Computed values

With PBEsol, we obtain for a neutral hafnium vacancy defect (Vac_Hf) in tetragonal hafnium oxide ((001)-oriented, in-plane biaxial strain of -3%, supercell size 24 atoms) an average outward displacement of the defect's nearest neighbors of 0.054 angstrom and a maximum host-atom displacement of 0.247 angstrom.
Calculations on a neutral S-on-Li antisite in LiAlS2 (P3m1) (36-atom cell) with PBEsol (remark: doubtful: the moment doesn't fit the electron count, so bands are partly filled on this k-mesh) yield a net spin magnetization integrated over the cell of 0.750 μB and a maximum atom-resolved spin moment of 0.022 μB.
With PBE, we obtain for a neutral selenium vacancy defect (Vac_Se) (6-fold site) in copper chromium diselenide (R3m) (relative to the pure elements, supercell of 28 atoms) (remark: doubtful: it includes the strain energy of another functional's geometry) a formation energy E_f of 0.47 eV.
With PBEsol, we obtain for a neutral native aluminum interstitial (Al_i) in SrGaAl (P-6m2) (periodic cell with 24 atoms) (remark: doubtful) a maximum host-atom displacement of 0.905 angstrom.
With SevenNet-0 (machine-learned potential), we obtain for Ge4SnSiN8 (P1) a bulk modulus B_0 of 171 GPa.
Calculations on LaLuAl2O6 (R3) with PBE yield a bulk modulus B_0 of 166 GPa.
With PBEsol, we obtain for MnInAl (Fmmm) a near-Fermi-level density of states (DOS, window half-width ≈ 0.4 eV) of 0.643 states/eV per atom, a spin polarization P close to the Fermi level of -19.69 % and a maximum atom-resolved spin moment of 1.678 μB.
With HSE06, we obtain for ZnCd3Te2Se2 (Cmm2) (remark: doubtful: it includes the strain energy of another functional's geometry) a ZnCd3Te4–ZnCd3Se4 mixing energy (P-43m endmembers as reference) of 16.75 meV per atom.